Nd2NiO4 (I4/mmm), at 9 GPa; PBE+U (remark: not the ground state); net magnetic moment μ 0.96 μ_B/atom